Q: What does ωB97X-D3(BJ) give for gaseous InMe2(iPr-amd)⁻ (doublet, rearranged, anion of: (N,N'-diisopropylacetamidinato)dimethylindium) (remark: the ion is at best metastable)?
A: The q$_{Hirshfeld}$(In) is 0.26 e and the integrated spin density on the In atom (Hirshfeld partitioning) is 0.65.